DFT results

Within PBEsol, the (110) surface of Sc4FeZn3 (P4/mmm) (11.3 Å film) is found to have an average nearest-neighbor distance of 2.724 Å, a slab thickness between the outermost nuclei of 9.275 Å and a shortest nearest-neighbor distance of 2.515 Å.
A (100) slab of Al₃Ga₂O₈ (C2/m) (4.5 Å thick) was studied in HISS (remark: doubtful: it includes the strain energy of another functional's geometry), where its specific surface energy equals 1.2 J m-2.
Within HSE06, a (010) slab of Ge₄Mo₂Si₂W (Fmm2) (12.1 Å thick) is found to have a calculated band-gap energy of 0.0 eV.
A (100) slab of CrB-type niobium monoboride (Cmcm) (9.8 Å thick) was studied in r2SCAN, where its E_vac − EF equals 4.0 eV. In the lab, NbB (Cmcm) shows a work function of 3.61 eV (298 K).
Within TASK, a Cu_Mg center in Al₂Mg₃Se₆ (R3) (site fraction 1/9) is found to have a total magnetic moment per cell of 1.006 μ_B and a maximum site-projected spin moment of 0.347 μ_B.
Within HSE06, a neutral Cd_Ba center in Ba₂CdH₆ (I4/mmm) (periodic cell with 36 atoms) is found to have a calculated largest spacing between adjacent energy levels near the Fermi level of 2.078 eV and a calculated HOMO-LUMO gap of 2.078 eV.
Within LDA, HfTaTe (P4/nmm) (remark: doubtful) is found to have a mean density of states in a window of roughly ±0.4 eV centred on EF of 0.667 states/eV per atom.
A Pb_Al center in AlBaPd₂ (R3̄m) (site fraction 1/8) was studied in AM05 (remark: doubtful: it includes the strain energy of another functional's geometry), where its substitution energy equals 1.0 eV.
Within evGW0@r²SCAN, B₃NP₂ (Cmcm) is found to have a calculated band-gap energy of 0.5 eV.
Within SevenNet-0 (machine-learned potential), La₂O₆ScY (P2₁/c) is found to have a bulk modulus B of 141 GPa.
A (110) slab of AlNiP (F4̄3m) (3.8 Å thick) was studied in LDA (remark: doubtful: it includes the strain energy of another functional's geometry), where its specific surface energy equals 1.5 J m-2.
A (112̄0) slab of CoCuO₃ (R3̄) (4.8 Å thick) was studied in CHGNet 0.3.0 (machine-learned potential), where its specific surface energy equals 0.4 J m-2.